DFT results

crystal  space group  case  theory  remark  result
tetragonal diplatinum silicide  I4/mmm, No. 139  platinum atoms randomly occupying silicon lattice sites, c = 6.1/100 per lattice site, or 18% relative to Si sites only  DFT-PBEsol  even the perfect host changes shape in PBEsol, so it may not keep this structure; a cell changed shape, which a film might not allow  typical spacing from one silicon atom to the closest other silicon atom 3.93 Å; typical nearest-neighbor distance from Si to Pt 2.39 Å; typical spacing from one platinum atom to the closest other platinum atom 2.67 Å
monoclinic (P21/c) Hf0.5Zr0.5O2 with Er on 18.8% of the cation sites and compensating vacancies on 4.69% of the O sites  -  stress-free, one quasi-random Hf13Zr13Er6O61 cell  r²SCAN+rVV10  not checked against measurements  ⟨ε_∞⟩ 4.52
non-crystalline InGaZnO4  -  O atom (bonded to 1 In, 2 Ga and 1 Zn at 1.87 to 2.26 Å), defect-free, melt-quenched sample 5  DFT (r2SCAN)  such values missed their lab check; a learned potential made the glass; the sign means little, as η is near 1  C_Q (e²qQ/h) of ¹⁷O 2.06 MHz; EFG tensor asymmetry 0.96
OH-terminated α-quartz SiO2(0001) with 9.7 OH nm⁻² as geminal silanols  -  B atom (bonded to 3 F, and to O of the surface) of intact adsorbed BF3, adsorption density 0.70 nm⁻²  r²SCAN ΔSCF on r²SCAN+rVV10 geometries  not checked against measurements  shift in B 1s core ionisation energy relative to boron attached to 3 F in BF3 gas -2.62 eV; B 1s binding-energy shift excluding final-state relaxation, relative to B coordinated to 3 F in gaseous BF3 -0.86 eV; B 1s core-level shift minus its initial-state part, relative to B bonded to 3 F in gas-phase BF3 -1.76 eV
sapphire (alumina)  -  O_{i}-C_{Al} associate, charge -3, atom: Al with 5 O at 1.76 to 2.27 Å and 1 C at 1.86 Å, 1.9 Å from the defect  PBEsol ΔSCF on r²SCAN geometries  such values missed their lab check, which had only other elements  Al 2p binding energy shift with respect to the pristine bulk -1.95 eV
clean Ru(0001)  -  ordered monolayer of the phosphonic acid C11H25O3P (R-PO(OH)2 → RPO3H* + ½ H2, R = undecyl)  rev-vdW-DF2  this kind of calculation missed its lab check  grafting density giving the lowest per-molecule energy (of 3.17, 3.97 and 4.54) 4.54 molecules/nm²
neutral C atom interacting with a neutral Ni atom in vacuum  -  pair potential normalized to the Coulomb repulsion of the bare nuclei, lowest electronic state obtained  scalar-relativistic r²SCAN  not checked against measurements  V(r)/[Z₁Z₂e²/(4πε₀r)] at a separation of 0.35 Å 0.137; V(r)/[Z₁Z₂e²/(4πε₀r)] at a separation of 0.4 Å 0.112; V(r)/[Z₁Z₂e²/(4πε₀r)] at a separation of 0.45 Å 0.0908; V(r)/[Z₁Z₂e²/(4πε₀r)] at a separation of 0.5 Å 0.0727; V(r)/[Z₁Z₂e²/(4πε₀r)] at a separation of 0.6 Å 0.0446; V(r)/[Z₁Z₂e²/(4πε₀r)] at a separation of 0.7 Å 0.0271
AlN(0001), with NH2 on three in four of the top Al atoms and NH3 on the rest  -  reaction N-H* + Ru(EtCp)(NC4H4) → N-Ru(NC4H4)* + EtCpH (Ru(EtCp)(NC4H4) = (ethylcyclopentadienyl)(pyrrolyl)ruthenium), 1.00 nm² cell, gas at 10 Pa  transition-state theory on r²SCAN+rVV10  this method missed its lab check on sticking probabilities; a higher saddle may lie on the way; a lower path may exist; crowded by its periodic images; the polar slab has an unscreened field; with estimated vibrations  log10 of the prefactor of the reaction from the adsorbed state in s⁻¹ at 250 °C 13.6; base-10 logarithm of the unimolecular rate constant from the adsorbed state in s⁻¹ at 250 °C -10.7
amorphous oxide of In and Ga in the atomic ratio 2:1  -  O atom (bonded to 2 In and 1 Ga at 1.84 to 2.24 Å), defect-free, melt-quenched sample 1  HSE06 on r²SCAN geometries  such values missed their lab check; a learned potential made the glass  C_Q (e²qQ/h) of ¹⁷O 4.61 MHz
delta-NbNi3  -  relaxed using the r2SCAN functional, a the shortest axis and b the longest  r²SCAN + Boltzmann transport with a constant mean free path  not checked against measurements  transverse orbital magnetoresistance ratio averaged over three axes for field times mean free path of 100 T nm 1.0 %; transverse orbital magnetoresistance ratio averaged over three axes for field times mean free path of 1000 T nm 33 %; three-axis-averaged longitudinal orbital magnetoresistance at Bλ = 100 T·nm 0.43 %; three-axis-averaged longitudinal orbital magnetoresistance at Bλ = 1000 T·nm 11 %
hydroxylated w-ZnO(0001) with a bridging OH coverage of 5.6 nm⁻²  -  surface O atom (bonded to H and 2 Zn; accepting an H bond from O, donating an H bond to O; 0.2 Å above the adsorbate-free surface's top heavy atom) beside the adsorbed product of the step O-ZnEt* + O3 → O-Zn(CH2CH2-OOOH)* (earlier: ZnEt2 binds at O-H and loses Et as C2H6), adsorption density 0.92 nm⁻²  PBEsol ΔSCF on r²SCAN+rVV10 geometries  its lab check passed, but had no case like this; the slab has an unscreened polarization field; the slab's own field lowers the top's lines by roughly 0.2 eV against the substrate's; the product may have lower forms  BE(O 1s) relative to E_vac of the surface prior to adsorption (single-line experimental calibration) 534.69 eV; O 1s chemical shift referenced to the substrate's own O 1s line 1.17 eV
amorphous oxide of In and Ga in the atomic ratio 3:1  -  Ga atom (bonded to 4 O; 3.82 Å from the defect) at an O vacancy (charge 0; the missing O was bonded to 2 In and 1 Ga; nearest metals Ga at 1.6 Å, In at 2.2 Å, In at 2.6 Å, Ga at 3.0 Å and In at 3.6 Å)  HSE06 on r²SCAN geometries  such values missed their lab check; a learned potential made the glass; the sign means little, as η is near 1  quadrupole interaction constant C_Q of the ⁷¹Ga nucleus -11.3 MHz
NiAl  Pm-3m  free-standing 1.49 nm diameter [111] nanowire, 74 atoms per repeat, as Al37Ni37, 300 K, current along the wire  RPBE on rescaled r²SCAN geometries  not checked against measurements  ballistic Landauer conductance 21.5 G₀; ballistic conductance per unit cross-sectional area 0.916 ×10¹⁵ S/m²; area-normalized ballistic conductance relative to bulk 0.876; (σ/τ)/(σ/τ)_bulk at equal constant τ 0.612
β-Si3N4(0001) with 6.0 NH2 and 6.0 NH per nm²  -  reaction N-MoF5* + NH3 → N-MoF4(NH2)* + HF (co-reactant's ligand exchange; following N-H* + MoF6 → N-MoF5* + HF; the grafted Mo is bonded to one N of the surface; one surface proton has also moved), 1.50 nm² cell  transition-state theory on ωB97M-V//r²SCAN+rVV10  r2SCAN+rVV10 missed its lab check on barriers; the products lie above the transition state; the saddle may be that of another motion  log10(k/s⁻¹) from the adsorbed state at 300 °C 3.9; log10(k/s⁻¹) from the adsorbed state at 400 °C 4.8
neutral Br atom interacting with a neutral Cs atom in vacuum  -  for the lowest-energy unrestricted determinant found  scalar-relativistic ωB97M-V  unlike r2SCAN's  net number of unpaired electrons at 1.4 Å 0.00
Y-doped tetragonal (P42/nmc) HfO2 with Y on 6.25% of cation sites and compensating vacancies on 1.56% of O sites  -  ε_xx = ε_yy = -3% referred to the polar phase's (111) plane, this phase's own lowest-energy orientation, one SQS realization, Hf30Y2O63  DFT (LDA)  the same calculation in r2SCAN+rVV10 missed its lab check; the tetragonal cell is distorted, and is tetragonal only on average  average low-frequency dielectric constant at constant strain 23.6; zero-frequency out-of-plane permittivity, strain-clamped, with the fourfold axis roughly 55° from the film normal 25.1; lowest principal static dielectric constant at constant strain 16.7; intermediate principal static dielectric constant at constant strain 24.9; ε_max^S (static, largest principal value) 29.1
Cl-terminated Si(100)-(2×1) (one Cl per dimer atom)  -  one impact of a neutral 5 eV Cl atom, incident along the normal, aimed at a point 0.1 Å from the highest Si atom, on a line that passes 0.75 Å from Cl 1.9 Å above the top and 0.10 Å from Si at the top, slab at 0 K, depths below the host's highest atom, negative above it  r²SCAN molecular dynamics  one trajectory, not a mean  E_kin,slab(t = 88.4 fs) 3.13 eV; E_kin,slab(t = 129.9 fs) 1.57 eV; E_kin,slab(t = 171.9 fs) 1.66 eV; E_kin,slab(t = 213.7 fs) 2.78 eV; E_kin,slab(t = 285.3 fs) 2.83 eV; E_kin,slab(t = 324.3 fs) 1.82 eV
osbornite (titanium nitride)  -  V_{N}  RPBE  not checked against measurements  diagonal component of the isotropic elastic dipole tensor, P_11 = P_22 = P_33 (positive for lattice expansion) -0.5 eV
α-PbO2 phase of TiO2 with 1 tellurium in place of titanium per 8 formula units  -  fully relaxed, space group P1  HSE06 on r²SCAN+rVV10 geometries  not checked against measurements; the α-PbO2-type cell's phonons weren't tested  calculated VBM–CBM gap 2.49 eV
cubic copper  Fm-3m, No. 225  suspended (110)-oriented film, 2.28 nm in thickness,, 18 monolayers  PBEsol on rescaled r²SCAN geometries  not checked against measurements  excess energy with respect to bulk at 0 K 0.117 eV atom⁻¹; (E − E_bulk)/A at 0 K (A the nominal surface area) 1.87 J/m²
aqueous species Si(CH3)3–OCH2CH3  -  before reaction begins at the bond denoted by the dash  ωB97M-V/SMD//B3LYP-D4  -  bond order (Wiberg) of the Si–O linkage to the departing fragment 0.72; charge of the central Si in Knizia's intrinsic atomic orbital scheme 1.59 e; partial charge on the leaving oxygen from intrinsic atomic orbital analysis -0.76 e; highest occupied orbital eigenvalue ε_H -9.865 eV; LUMO level (possibly a diffuse orbital) 1.121 eV
gas-phase reaction SiCl(CH3)3 + Si(OCH3)(OSiH3)3 → Si(CH3)3(OSi(OSiH3)3) + CH3Cl  -  second reactant: a molecular model of a methoxy group; surface modeled: silica  ωB97M-V//ωB97X-D3(BJ)  not checked against measurements  molar reaction enthalpy Δ_rH at T = 298 K -42.5 kJ/mol; ΔG_r at 1 bar and 100 °C -30.6 kJ/mol; ΔG_r at 1 bar and 200 °C -27.2 kJ/mol; ΔG_r at 1 bar and 300 °C -23.7 kJ/mol; ΔG_r at 1 bar and 400 °C -20.2 kJ/mol
amorphous oxide of Ga and Zn in the atomic ratio 5:1  -  O atom (neighbours Ga at 1.83 Å (which has 4 O), Ga at 1.89 Å (3 O), Ga at 1.94 Å (5 O); 2.97 Å from the defect) at an O vacancy (charge +1; the missing O was bonded to 3 Ga; nearest metals Ga at 1.8 Å, Ga at 1.9 Å, Ga at 2.5 Å, Zn at 3.1 Å and Ga at 3.4 Å)  HSE06 on r²SCAN geometries  a learned potential made the glass; this form is never the stable one in HSE06  integrated s spin density within the atom's PAW sphere 0.008 electrons; p-orbital spin population in the atom's PAW sphere 0.046 electrons
neutral Ar atom interacting with a neutral Ca atom in vacuum  -  lowest potential curve found, separated-atom asymptote set to zero  scalar-relativistic LDA  not checked against measurements  interatomic potential at 1.1 Å 63.33 eV; interatomic potential at 1.2 Å 45.21 eV; interatomic potential at 1.3 Å 32.00 eV; interatomic potential at 1.4 Å 22.70 eV; interatomic potential at 1.5 Å 16.01 eV; interatomic potential at 1.6 Å 11.17 eV
a regular Al-O bond near the interface of Al2O3 on As-terminated In0.5Ga0.5As(001)  -  1.0 Å into the amorphous Al2O3 from interface 1, the upper As-terminated (001) face of In0.5Ga0.5As against Al2O3, total charge 0, reaction: Al-O + H2O → Al-OH + H-O  DFT (r2SCAN)  one path at one site in one model; the bonds that change differ from those named; not checked against measurements  reverse activation energy 2.72 eV
SH⁻ + LaCl2 fragmentation channel in DEA to gaseous LaCl2(SH)  -  -  r²SCAN-D4//ωB97X-D3(BJ)  not checked against measurements  0 K thermochemical limit for the reaction 1.69 eV
o-HfO2 (Pca2₁, polar) with 3.12% of O sites vacant and uncompensated  -  lattice-matched to the (111) plane of the polar phase at -2% biaxial strain, in its own lowest-energy orientation, Hf32O62 supercell  r²SCAN+rVV10  -  cell volume normalized per cation site 32.13 Å³; mean in-plane stress (tensile positive) -8.9 GPa
SiI3 adspecies on the Si termination of NiSi2(111)  -  -  r²SCAN+rVV10//rev-vdW-DF2  the same calculation in rev-vdW-DF2 missed its lab check; some starts fell apart, so it may be short-lived  formation energy relative to HI(g), SiH4(g) and H2(g) -3.50 eV
decomposition of adsorbed Al(acac) to adsorbed Al and adsorbed acac on the (0001) surface of cobalt  -  acac: acetylacetonate  optB88-vdW//rev-vdW-DF2  this method puts whole depositions too far uphill  reaction energy at infinite separation of the adsorbed species 1.45 eV
the gas-phase reaction Sc(guan)3 → Sc(guan)2 + guan  -  guan: N,N'-diisopropyl-2-dimethylamidoguanidinato  ωB97M(2)//PBE0-D3(BJ)  not checked against measurements; the functionals disagree widely  reaction enthalpy for bond cleavage at 298 K 482.1 kJ/mol
SiHCH2CHCH2* → SiCH2CHCH2* + H* step on the Si-terminated PtSi(011) slab (axes b < a < c)  -  -  rev-vdW-DF2  -  d_TS(Si-H), breaking bond 1.73 Å; TS imaginary mode frequency with a frozen slab (absolute value) 202 cm⁻¹; total net Bader charge of the adsorbed species in the TS geometry -0.79 e; zero-point energy correction to the forward activation energy -0.09 eV
the aqueous cleavage of the Si-O bond of Si(CH3)3-OSi(OH)3 (a cluster model of a silylated oxide or low-k film) by NH2OH (by its O)  -  3 further explicit waters, etchant at 1 mol/L, direct path with no adduct  ωB97M-V/SMD//B3LYP-D4  this method missed its lab check  reactant complex (RC) electronic energy relative to infinitely separated reactants -51.9 kJ/mol; electronic energy of the transition state relative to the separated reactants (Si-O forms and Si-O breaks) 59.5 kJ/mol; electronic energy change from the isolated reactants to the product complex -28.0 kJ/mol